According to r²SCAN disordered spins, hexagonal Mn$_5$Si$_3$ (transition: Curie) has a mean-field Curie temperature from disordered spins of 1094 K.

According to r²SCAN disordered spins, Mn3Si [Fm-3m] (transition: Curie) has a mean-field Curie temperature from disordered spins of 439 K.